{"formula": "AsGa", "sg": "F-43m, #216", "case": "Cu on Ga's site at the As core of the perfect 60° dislocation, Burgers vector 1/2⟨110⟩, line along ⟨110⟩, glide plane (111), core structure: glide set, with a 5/7 ring and a single period, one defect per 16.0 Å of line", "xc": "HSE06 on r2SCAN geometries", "remark": "not checked against measurements", "equilibrium charge state q at the dislocation core for E_F = E_VBM + E_g/2 [e]": 0.00, "most stable charge state in the bulk with the Fermi level at mid-gap [e]": -2, "(+2/0) transition level above the bulk valence band maximum for the defect at the dislocation core [eV]": 0.29, "(0/-2) transition level above the bulk valence band maximum for the defect at the dislocation core [eV]": 0.88, "charge transition level ε(0/-1) in the bulk, relative to the VBM [eV]": 0.12, "charge transition level ε(-1/-2) in the bulk, relative to the VBM [eV]": 0.49}
{"formula": "interstitially incorporated Ir in amorphous Nb₂O₅", "case": "Fermi level at mid-gap", "xc": "DD-PBE0 on r2SCAN geometries", "remark": "not checked against measurements; a learned potential made the glass", "minimum-energy charge state q [e]": 3}
{"formula": "interstitially incorporated Rh in amorphous HfAl₂O₅", "case": "Fermi level at mid-gap", "xc": "r2SCAN+rVV10 on r2SCAN geometries", "remark": "not checked against measurements; a learned potential made the glass", "minimum-energy charge state q [e]": 1}
{"formula": "interstitial Ge atom in organosilicate glass (SiCOH) with a single methyl group per Si", "case": "Fermi level at mid-gap", "xc": "DD-PBE0 on r2SCAN geometries", "remark": "not checked against measurements; the glass is a bond-switching model; no lower charge was tried", "minimum-energy charge state q [e]": 0.00}
{"formula": "InP", "sg": "F-43m", "case": "Sb on P's site at the P core of the 30° Shockley partial, Burgers vector 1/6⟨112⟩, line along ⟨110⟩, glide plane (111), core structure: glide set, with its core atoms paired along the line, one defect per 16.7 Å of line", "xc": "HSE06 on r2SCAN geometries", "remark": "not checked against measurements", "equilibrium charge state q at the dislocation core for E_F = E_VBM + E_g/2 [e]": 0.00, "most stable charge state in the bulk with the Fermi level at mid-gap [e]": 0.00}
{"formula": "interstitially incorporated Mg in amorphous La₂Si₂O₇", "case": "Fermi level at mid-gap", "xc": "r2SCAN+rVV10 on r2SCAN geometries", "remark": "not checked against measurements; a learned potential made the glass", "minimum-energy charge state q [e]": 2}
{"formula": "interstitially incorporated Ni in amorphous Y₂O₃", "case": "Fermi level at mid-gap", "xc": "HSE06 on r2SCAN geometries", "remark": "not checked against measurements; a learned potential made the glass", "minimum-energy charge state q [e]": 1}
{"formula": "Ag_i in CDO (SiCOH), CH3/Si = 2/3", "case": "Fermi level at mid-gap", "xc": "DD-PBE0 on r2SCAN geometries", "remark": "not checked against measurements; the glass is a bond-switching model", "minimum-energy charge state q [e]": 1}